Calculated properties

G0W0@r2SCAN + r2SCAN relaxation energies gives Au on Al's site in InAl3P4 (P-43m) (an ordered alloy) (remark: spin-orbit coupling matters here, and is left out; less sure for a partly filled d or f shell; a charge may not be stable; the host's gap may be too narrow; not converged with the cell's size; not checked against measurements) a charge-state transition level (2+/+) referenced to the VBM of -0.01 eV.